DFT results

At the r2SCAN+rVV10 level, the reaction Si-H* + Ru(dmpd)2 → Si-Ru(dmpd)* + Hdmpd (with further changes of bonds; Ru(dmpd)2 = bis(2,4-dimethylpentadienyl)ruthenium) on H-terminated Si(100)-(2×1), one H per surface dimer atom (1.18 nm² cell) (remark: this method missed its lab check on barriers; a lower path may exist; crowded by its periodic images; the saddle may be that of another motion) shows a surface reaction barrier starting from the adsorbed state of 1.32 eV and an ETS relative to the separated reactants of 0.75 eV.